First-principles data

1. FrGaSSe(100) surface (P-1, No. 2), slab thickness = 16.6 Å: HSE06 calculated band gap 3.33 eV